Q: What does r2SCAN+rVV10 give for KPaOF$_{4}$ in C2/m?
A: The density is 5.14 g/cm³, the energy above competing phases is 52 meV/atom and the cohesive energy is 5.82 eV/atom.

Q: What does r2SCAN+rVV10 give for LiClO$_{4}$·H$_{2}$O in P1?
A: The volume is 9.6 Å³/atom.

Q: What does r2SCAN give for TiCrC$_{2}$ in P6$_{3}$/mmc?
A: The volume is 9.5 Å³/atom.

Task: estimate the r2SCAN+rVV10 result for SrMn$_{2}$P$_{2}$ in I4/mmm.
Answer: energy of formation -1.00 eV/atom

Task: estimate the r2SCAN+U result for Fe$_{4}$F$_{13}$ in C2/m.
Answer: net moment 0.06 μB/atom

Task: estimate the r2SCAN result for LiGd2Os in Fm-3m.
Answer: energy of formation -0.14 eV/atom

Q: What does r2SCANh give for PbThO$_{2}$(TeO$_{3}$) in Cm?
A: The volume is 16.8 Å³/atom.

Task: estimate the r2SCAN+rVV10 with independent particles and HSE06's gap result for KTl$_{2}$Ag$_{3}$S$_{3}$ in R-3c (gap: HSE06, wavelength: 2000, thickness: 500).
Answer: electronic permittivity by independent particles 8.21

Q: What does r2SCAN+rVV10 give for Ca$_{3}$Rh$_{5}$As in R-3m?
A: The energy of formation is -0.58 eV/atom.

Q: What does PBEsol give for SrCoSi2O6 in C2/c?
A: The density is 4.33 g/cm³.

Task: estimate the r2SCAN+rVV10 result for Cs$_{2}$Te in Pnma.
Answer: volume 48.5 Å³/atom

Task: estimate the PBE result for HfNiGa in P-62m.
Answer: volume 15.6 Å³/atom